Calculated properties

According to DFT-HSE06, Y2SeSTe (Imm2) has a volume per atom of 31 Å^3/atom.